DFT results

When Cs1 H5 K2 Na2 [No. 12] is calculated with WC (remark: doubtful: it includes the strain energy of another functional's geometry), the mixing enthalpy with respect to C2/m CsK₄H₅ and C2/m CsNa₄H₅ is 22.49 meV atom⁻¹.